Formula; Case; Method; Remark; Result
monoclinic HfO₂(-111) fluorinated to 18.3 F atoms/nm²; "surface F atom (bonded to 2 Hf; 1.3 Å below the adsorbate-free surface's top heavy atom) beside intact adsorbed Si(OEt)4, coverage 0.76 per nm²"; r2SCAN on r2SCAN+rVV10 geometries; "the surface is metastable, as it has a lower form; a bond of the surface opens"; "atoms-in-molecules (AIM) charge on F in the ground state -0.71 e; q_Bader(F) with the core hole (hole charge included) 0.01 e"
bare monoclinic ZrO2(-111); "F atom (bonded to C; one of 3 alike) of intact adsorbed CF3COOH, coverage 0.75 per nm²"; r2SCAN on r2SCAN+rVV10 geometries; "at best metastable, as a reacted form is lower; a bond of the surface opens"; "atoms-in-molecules (AIM) charge on F in the ground state -0.66 e; q_Bader(F) with the core hole (hole charge included) 0.07 e; number of electrons gained by the adsorbate on core-hole formation from Bader analysis, which overestimates the charge transfer 0.16"
fluorinated wurtzite ZnO(10-10) (F coverage 11.9 nm⁻²); "surface F atom (bonded to Zn, and to Ga of the adsorbate; 0.3 Å below the adsorbate-free surface's top heavy atom) beside reacted GaMe3 (split into C2H6Ga (on F and O) and CH3 (on Zn)), coverage 0.75 per nm²"; r2SCAN on r2SCAN+rVV10 geometries; "the surface is metastable, as it has a lower form; other products may be lower"; "atoms-in-molecules (AIM) charge on F in the ground state -0.77 e; q_Bader(F) with the core hole (hole charge included) -0.03 e"